Computed values

Hf$_{3}$CrB$_{7}$ in Cmcm
functional: DFT-r2SCAN
magnetic moment: 0.00 μB per atom

Na2CeMnSe4 in P2/m
functional: DFT-r2SCAN
volume: 24.6 Å³ per atom

BaSr$_{2}$CdO$_{4}$ in Cmcm
functional: DFT-r2SCAN
formation energy: -2.45 eV per atom

BaMgF4 in Cmc21
functional: r2SCAN shifted to the HSE06 gap
refractive index at 589 nm (along a): 1.49
refractive index at 589 nm (along b): 1.48
refractive index at 589 nm (along c): 1.49
observed: refractive index = 1.4724 (at 589 nm, greatest principal value), refractive index = 1.458 (at 1064 nm, along c)